We ran r2SCAN on intermetallic Li4SrAl (space group Cmcm, no. 63) and found that its theoretical energy band gap is 0.0 eV.
We ran HSE06 on KTaB2O6 (space group Pmn21, no. 31) and found that its theoretical energy band gap is 5.3 eV.
When AgAl3As2Te2 (space group P-4m2, no. 115) is calculated with DD-r2SCANH with spin-orbit coupling, the theoretical energy band gap is 1.7 eV.
We ran DD-r2SCANH with spin-orbit coupling on Cs3SCl (space group Pnma, no. 62) and found that its theoretical energy band gap is 3.7 eV.
We ran r2SCANh on monoclinic rubidium molybdate and found that its theoretical energy band gap is 5.8 eV.
When the yttrium nickel boride YNi5B2 (space group Immm, no. 71) is calculated with r2SCAN, the theoretical energy band gap is 0.0 eV.
We ran HSE06 on GaN (gallium nitride) and found that its theoretical energy band gap is 3.2 eV. As measured, it has a band gap of 3.4 eV (wurtzite, at Γ).
We ran DD-r2SCANH on the magnesium aluminum oxide MgAl6O10 (space group Cm, no. 8) and found that its theoretical energy band gap is 7.6 eV.
We ran HSE06 on the strontium oxide SrO3 (space group Aea2, no. 41) and found that its theoretical energy band gap is 4.4 eV.
When the copper beryllium tin telluride Cu2BeSnTe4 (space group I-4, no. 82) is calculated with HSE06, the theoretical energy band gap is 0.9 eV.
When Li2TeO4 (lithium tellurate) (space group P4122, no. 91) is calculated with HSE06, the theoretical energy band gap is 4.4 eV.
We ran HSE06 on Bi2O2(C4O4) (space group C2/m, no. 12) and found that its theoretical energy band gap is 3.5 eV.
We ran DD-RSH-CAM with spin-orbit coupling on GeSiS3 (space group P21/c, no. 14) and found that its theoretical energy band gap is 3.3 eV.
We ran HSE06 on pyrophanite (MnTiO3) (space group R-3) and found that its theoretical energy band gap is 3.4 eV.
When PrGeO (space group R-3m, no. 166) is calculated with r2SCAN (remark: 4f levels left out), the theoretical energy band gap is 0.9 eV.
When laitakarite (Bi4Se3) (space group R-3m) is calculated with rev-vdW-DF2, the theoretical energy band gap is 0.0 eV.